First-principles data

KPF₆ (Fm3̄m)
functional: PBEsol
remark: doubtful
average distance from the K site to its 6 nearest neighbors: 2.617 angstrom

FrK2I2Br (Cm)
functional: r2SCAN
average distance from the K site to its 6 nearest neighbors: 3.499 angstrom